First-principles data

* (-111)-oriented monoclinic ZrO2 after surface hydroxylation (4.5 × 10¹⁴ OH/cm² in bridging sites), surface Zr atom (bonded to 6 O, and to N of the adsorbate; 1.5 Å below the adsorbate-free surface's top heavy atom) beside the adsorbed product of the step O-Zr(C5H5)(NMe2)2* → O-ZrH(C5H5)(NMe2)* + MeN=CH2 (earlier: ZrCp(NMe2)3 binds at O-H and loses NMe2 as HNMe2), θ = 0.75 nm⁻²: HSE06 ΔSCF on r2SCAN+rVV10 geometries (remark: its lab check passed, but had no case like this; its calibration, in a metal, may not carry over; the product may have lower forms; less sure for a transition metal in a compound) Zr 3d5/2 BE (vs. E_vac of the adsorbate-free surface, one-point calibration to experiment) 186.05 eV